Calculated properties

vacuum-separated Hf$_{0.5}$Zr$_{0.5}$O$_{2}$ (001) slab containing 6 cation planes and constructed from the non-centrosymmetric orthorhombic structure (space group Pca2_1), polar axis c, Hf and Zr in alternate planes, 1×2 cell, with 2 × (OH⁻ added on the positive face and H⁺ added on the negative face), doped with 1 N for O and 1 F for O per 53 Å² cell, dopants in the outermost cation layer at the polarization's positive face | LDA on r²SCAN+rVV10 geometries (remark: not checked against measurements; includes a lasting rearrangement of the host) | N doping energy relative to HF and NH$_{3}$ as reactants and H$_{2}$O as product: 0.256 eV per N
a free-standing (111) film of 6 cation layers cut from monoclinic (P21/c) HfO2, bare, doped with 2 N for O and 1 O vacancy per 49 Å² cell, dopants in the outermost cation layer | r²SCAN on r²SCAN+rVV10 geometries (remark: not checked against measurements) | dissolution energy of N from NH$_{3}$ with formation of H$_{2}$O: 2.723 eV per N | change in E$_{vac}$(dopant side) − E$_{vac}$(far side) due to doping: -0.72 eV